Simulation summary

## In5P4As (space group I-4m2)
DFT (LDA) results
V/N: 25.4 Å^3/atom

## tetragonal Ti₅MoCo₄ (space group P4/mmm), -1.5% (110) biaxial strain
r²SCAN+rVV10 results
V/N: 13.1 Å^3/atom